DFT results

crystal; space group; case; method; remark; result
YSc5C2; C2/m; -; PBEsol; doubtful: it relaxed to a cell whose proportions differ from the given one's by over 8%; "density of states within about 0.4 eV of the Fermi level 1.078 states/eV per atom; shear modulus (Hill average) 46.86 GPa; Young's modulus (Hill average) 115.7 GPa; highest zone-centre vibration of the computed cell 499.0 cm⁻¹; energy of mixing from Y3C and Sc3C in the Immm structure 14.74 meV/atom; Poisson's ratio (Hill average) 0.234"
trigonal GaAlAsSb; P3m1, no. 156; Bi substitutional on Sb (next to 4 Ga), 1 in 9; AM05; -; calculated gap between filled and empty levels 0.000 eV
hexagonal Y-Pt-Cu compound Y2Pt3Cu(10-10) slab; P63/mmc, no. 194; 9.4 Å film; PBEsol; -; surface energy 1.8 J/m2
trigonal yttrium hafnium phosphide (Y2HfP3); P-3m1, no. 164; -; PBEsol; -; "lattice constant a 3.841 Å; lattice constant c 9.489 Å"
monoclinic Zr-Zn-In compound Zr4ZnIn(110) slab; C2/m, no. 12; 7.2 Å film; HSE06; -; calculated band gap 0.0 eV
monoclinic Ti3Co3NiPtAl2; Cm, no. 8; -; PBEsol; -; volume 13 Å³/atom
thallium copper selenide (TlCu3Se2); -; (100)-oriented film, about 14 Å thick; r²SCAN; -; electron affinity 3.8 eV
rhombohedral Rb4SeTe; R-3m, no. 166; -; PBEsol; -; "shear modulus (Hill average) 6.13 GPa; Young's modulus (Hill average) 16.05 GPa; elastic constant C11 21.54 GPa; elastic constant C12 9.93 GPa; elastic constant C13 10.26 GPa"
orthorhombic In8PAs7; Amm2, no. 38; Ga substitutional on In (site 3 of 5), 1 in 16; GW (G0W0@r²SCAN); -; "calculated widest gap near the Fermi level 0.307 eV; calculated gap between filled and empty levels 0.307 eV"
tetragonal Fe-Rh-Au-Al compound Fe2Rh3Au3Al4; I4/mmm, no. 139; -; MACE-MPA-0 (machine-learned potential); doubtful: it relaxed to a cell whose proportions differ from the given one's by over 8%; energy of formation -0.4 eV/atom
RbCaH2F; P4/mmm; Mg substituting for Ca, 1 in 6; r²SCAN; -; "lattice constant a 4.415 Å; lattice constant c 4.414 Å; mean distance from the doped site to its 6 nearest neighbours 2.050 Å; change in volume per atom -4.689 %"
Mg-Mn-Au compound MgMnAu2; -; (110)-oriented film, about 9 Å thick, with Cd for the outermost Mg; r²SCAN; -; work function 4.5 eV
orthorhombic Mn-Ni compound MnNi5; Cmmm, no. 65; -; PBEsol; -; "density of states within about 0.2 eV of the Fermi level 1.166 states/eV per atom; spin polarisation near the Fermi level -19.10 %; largest spin moment on one atom 3.047 μB"
Hf-Ru-Ir compound Hf4Ru3Ir; -; (100)-oriented film, about 11 Å thick ({110} on the underlying cubic axes); HSE06; -; calculated band gap 0.0 eV
rhombohedral hafnium niobium carbide (Hf4NbC5); R-3m, no. 166; P substitutional on C (site 3 of 3), 1 in 20; PBEsol; -; substitution energy 0.8 eV
hexagonal Be-Hf compound Be2Hf(11-20) slab; P6/mmm, no. 191; 3.8 Å film; r²SCAN; -; surface energy 2.6 J/m2